DFT results

CdZrSb2 [P3m1], neutral Sb interstitial, 36-atom cell, from the pure elements by PBE => formation energy 0.69 eV
Zr2S3Se [P3m1], neutral Se-on-S antisite (site 1 of 3), 24-atom cell, from the pure elements by PBE+D3(BJ) => formation energy 0.56 eV
tetragonal Mg3As2 [No. 137], neutral V_As (site 1 of 3), 40-atom supercell, Mg-rich conditions by PBEsol => formation energy 2.03 eV
GeSb2Te4 [R3m], neutral O interstitial, 28-atom cell, from the pure elements by r2SCAN+rVV10 (remark: doubtful: it includes the strain energy of another functional's geometry) => formation energy -1.02 eV
hexagonal ordered Ge0.75Si0.25 [No. 186], neutral V_Si, 32-atom supercell, Ge-rich conditions by PBEsol (remark: doubtful: it includes the strain energy of another functional's geometry) => formation energy 1.92 eV
monoclinic Y9Sc2InN12 [No. 12], neutral Sc_Y (site 3 of 4), 24-atom supercell, referenced to the pure elements by PBE => formation energy -0.05 eV
hexagonal ordered W0.5Mo0.5Ru3 [No. 187], neutral W_Ru (site 1 of 2), 24-atom supercell, referenced to the pure elements by PBEsol => formation energy 0.42 eV
monoclinic Zr2Sn2S7Se [No. 8], neutral Se_i, 24-atom supercell, referenced to the pure elements by LDA (remark: doubtful: it includes the strain energy of another functional's geometry) => formation energy 0.19 eV
trigonal ZrSSe [No. 156], neutral V_S, 27-atom supercell, referenced to the pure elements by PET-OMat-S (machine-learned potential) (remark: doubtful: it includes the strain energy of another functional's geometry) => formation energy 2.87 eV
cubic Co7Al9 [No. 221], neutral Al_Co (site 2 of 3), 32-atom supercell, Co-rich conditions by SevenNet-l3i5 (machine-learned potential) => formation energy 2.47 eV
monoclinic ordered Mg0.8Cd0.2Se [No. 8], neutral V_Mg (site 3 of 4), 30-atom supercell, referenced to the pure elements by r2SCAN+rVV10 (remark: doubtful: it includes the strain energy of another functional's geometry) => formation energy 5.77 eV
monoclinic Lu3In2N5 [No. 12], neutral V_N (site 1 of 3), 30-atom supercell, referenced to the pure elements by PBEsol (remark: doubtful: it includes the strain energy of another functional's geometry) => formation energy 3.33 eV
LiTi2O4 [I41/amd], neutral O interstitial, 28-atom cell, from the pure elements by SevenNet-l3i5 (machine-learned potential) => formation energy -0.87 eV
hexagonal CsYO2 [No. 194], neutral V_O, 32-atom supercell, referenced to the pure elements by MACE-MPA-0 (machine-learned potential) => formation energy 6.12 eV
monoclinic ordered Ge2.5Si0.5N4 [No. 6], neutral V_N (site 2 of 8), 28-atom supercell, referenced to the pure elements by LDA (remark: doubtful: it includes the strain energy of another functional's geometry) => formation energy 4.36 eV
monoclinic ordered Hf0.5Zr0.5H2 [No. 12], neutral V_Zr, 24-atom supercell, referenced to the pure elements by PET-OMat-S (machine-learned potential) => formation energy 2.38 eV